CuCoRhF6 (P312), spins 120° spiral by GGA-PBEsol -> largest spin moment on one atom 2.620 μB, energy relative to the parallel start -1.853 meV per Co atom
CsNiO2 (Cmcm, orthorhombic), opposite spins on successive (010) layers by HSE -> largest spin moment on one atom 0.551 μB
CsK2NiF6 (P-1, triclinic) by PBE+U -> largest spin moment on one atom 1.010 μB
Fe2P2O7 (iron(II) diphosphate) (C2/m, monoclinic), uniaxial strain ∥ [010]: +0.5% by r²SCAN -> largest spin moment on one atom 3.693 μB